crystal; symmetry; theory; remark; magnetization M [μB/atom]
FeMn2O6Ta; P1; r2SCAN; -; 0.50
Ca4CrFe3O8; P-42m; r2SCAN; -; 0.00
F4O2V3; Pbcn; r2SCAN+rVV10; -; 0.78
Heusler LiNi2Ge; Fm-3m; PBE; -; 0.00
F6MoZn; R-3; r2SCAN+U; the magnetic order is undecided; 0.25
Li2BeH4; P21/c; r2SCAN; -; 0.00
BaBrI; P3m1; rev-vdW-DF2; -; 0.00
CsF6V2; Imma; r2SCAN+rVV10; -; 0.56
FFeO2Sr; P4/mmm; r2SCAN+U; -; 0.00
Ru2Th; Fd-3m; LDA; -; 0.00
NaSb4F13; P1; r2SCAN+D3; -; 0.00
Fe3Ni3Se8; R-3m; r2SCAN; -; 0.02
monoclinic CuF2; P2_1/c; HSE06; -; 0.00
Mg4Tl5Tm; P4/m; r2SCAN; 4f moments left out; 0.00
F6TaTl; R-3; r2SCAN; -; 0.00
NbO7Tm3; Cm; PBE; 4f moments left out; 0.00